DFT results

Task: estimate the RPBE//rev-vdW-DF2 result for Ru(CH2CHCHCH2)(PhEt) adsorbed on Ru(0001) precovered with 1.3 PhEt per nm² (1.59 nm² cell, PhEt: ethylbenzene) (remark: the same calculation in rev-vdW-DF2 missed its lab check on clean surfaces; an adsorbate's ring lies on the surface, and has nearly left its metal; a bond is so stretched that an adsorbate may be little more than its pieces).
Answer: shift in adsorption energy vs. the clean surface (positive if weaker) 1.45 eV

Task: estimate the r2SCAN+rVV10//rev-vdW-DF2 result for SiH3SiHSiH3 adsorbed on Si-terminated CoSi2(111) precovered with 3.4 (EtCp) per nm² (1.49 nm² cell) (remark: the same calculation in rev-vdW-DF2 missed its lab check on clean surfaces; an adsorbate has partly split; a bond is so stretched that an adsorbate may be little more than its pieces; an adsorbed state may be short-lived; the layer has a lower arrangement that the search missed; the clean surface was searched harder than the layer; the clean surface's cell may differ in width).
Answer: shift in adsorption energy vs. the clean surface (positive if weaker) 2.32 eV